Formula & Space group & Method & Remark & Formation energy [eV/atom] \\
\hline
PtTa2S4Se2 & #12 & LDA & doubtful: it includes the strain energy of another functional's geometry & -0.94 \\